DFT results

Crystal; Symmetry; System; Functional; Remark; Result
Ti4RuAlN2; P-6m2; -; GGA-PBEsol; -; heat of formation -1.23 eV atom⁻¹
Cs2PdCuCl6; No. 139; Va_Cl (q = 0) defect (next to 1 Cu and 1 Pd), 30-atom cell, from the pure elements; LDA; doubtful: it includes the strain energy of another functional's geometry; defect formation enthalpy ΔH_f 1.83 eV
ordered Cs0.75Rb0.25MgP; No. 107; -; r²SCAN; -; alloy formation enthalpy from the P4/nmm parent compounds CsMgP and RbMgP 3.235 meV per atom
Ti2ZnN; P63/mmc; Si substituting for Zn, 12.5% Si; HSE06; -; mean density of states in a window of roughly ±0.4 eV centred on E_F 0.318 states/eV per atom
CaCuAs(11-20) surface; No. 187; 4.1 Å film; r2SCAN+rVV10; doubtful: it includes the strain energy of another functional's geometry; specific surface energy 1.17 J m-2
wurtsalt ZnZrN2(11-20) surface; No. 156; 8.2 Å film; HISS; doubtful: it includes the strain energy of another functional's geometry; specific surface energy 1.71 J m-2
YRuSb2; P4/nmm; -; GGA-PBEsol; -; lowest optical phonon frequency at Γ (imaginary shown as negative) 62.48 cm⁻¹
Mg4CuGa(0 0 1) surface; No. 15; 9.5 Å film; GGA-PBEsol; -; specific surface energy 0.93 J m-2